We ran DFT-r2SCAN on MgGe2 (R-3m) and found that its formation energy from the elements is -0.05 eV/atom.

We ran DFT-PBEsol on tetragonal AlAg<sub>4</sub> (I4/m) and found that its formation energy from the elements is -0.07 eV/atom.

We ran OFR2 on hexagonal AgBa<sub>2</sub>LiP<sub>2</sub> (P-6m2) and found that its formation energy from the elements is -0.93 eV/atom.

When tetragonal Mg<sub>4</sub>GeS<sub>5</sub> (I4) is calculated with PET-OMAD-S (machine-learned potential), the formation energy from the elements is -1.24 eV/atom.

We ran DFT-PBEsol on orthorhombic Pt<sub>3</sub>Rh<sub>2</sub>La (Cmmm) and found that its formation energy from the elements is -0.58 eV/atom.

We ran DFT-PBEsol on monoclinic Al<sub>6</sub>TaTi (C2/m) and found that its formation energy from the elements is -0.37 eV/atom.

We ran MACE-MPA-0 (machine-learned potential) on tetragonal VTiTa<sub>2</sub>N<sub>4</sub> (P4mm) and found that its formation energy from the elements is -1.21 eV/atom.

We ran r2SCAN+D3(BJ) on tetragonal CaSr<sub>4</sub>O<sub>5</sub> (I4/m) and found that its formation energy from the elements is -3.08 eV/atom.